DFT results

| formula | symmetry | theory | crystallographic density D_x [g/cm3] | decomposition energy ΔE_d (compound minus competing phases) [meV per atom] | atomization energy per atom [eV per atom] | N(E_F) [per eV per atom] |
|---|---|---|---|---|---|---|
| tetragonal LuFe4Al8 | #139 | r2SCAN | 5.46 | -30 | 4.35 | 0.45 |